* amorphous HfO2 on amorphous SiO2, Hf atom (bonded to 5 O at 1.93 to 2.36 Å; 4.0 Å from the defect's centre; 0.7 Å into the amorphous HfO2 from the interface) at an O vacancy with added H (charge +3; 0.9 Å into the amorphous HfO2 from the interface) in a stack: r2SCAN ΔSCF on HSE06 geometries (remark: atoms' shifts narrowly missed their lab check; one small model of the interface; includes a wider rearrangement of the stack; atoms move off their sites; the passivant doesn't stay bonded at the defect; the frozen core made Hf's shifts 21% too large in test molecules) core-level Hf 4f binding-energy shift (relative to the mean line inside the amorphous HfO2 without the defect) 1.01 eV
* HfO2/nitrided SiO2 on Si(001), Hf atom (bonded to 5 O at 1.94 to 2.21 Å; 3.8 Å into the amorphous HfO2 from the SiO2/HfO2 interface nearest the channel's upper face) in a stack: r2SCAN ΔSCF on HSE06 geometries (remark: atoms' shifts narrowly missed their lab check; one small model of the interface; a final state kept from drawing electrons into an empty level; the frozen core made Hf's shifts 21% too large in test molecules) core-level Hf 4f binding-energy shift (relative to the mean line inside the amorphous HfO2) -0.30 eV
* beta-Si₃N₄ [P6₃/m], pair made of hafnium substituting for silicon and magnesium substituting for silicon, charge 0, atom: Hf with 5 N at 1.87 to 2.86 Å, part of the defect: r2SCAN ΔSCF (remark: such values missed their lab check, which had only other elements; the frozen core may make Hf's shifts 10 to 20% too large) core-level Hf 4f binding-energy shift (relative to Hf on Si's site at charge 0) -0.21 eV, initial-state part of the Hf 4f shift (relative to Hf on Si's site at charge 0) -0.20 eV, final-state (screening) part of the Hf 4f shift (relative to Hf on Si's site at charge 0) -0.01 eV
* cubic Y₂O₃, pair made of hafnium substituting for yttrium and the oxygen self-interstitial, charge -1, on the Y site with 6 O at 2.25 to 2.33 Å, atom: Hf with 7 O at 2.06 to 2.45 Å, part of the defect: r2SCAN ΔSCF (remark: such values missed their lab check, which had only other elements; the frozen core may make Hf's shifts 10 to 20% too large) core-level Hf 4f binding-energy shift (relative to Hf on Y's site at charge +1) -0.59 eV, initial-state part of the Hf 4f shift (relative to Hf on Y's site at charge +1) -0.54 eV, final-state (screening) part of the Hf 4f shift (relative to Hf on Y's site at charge +1) -0.05 eV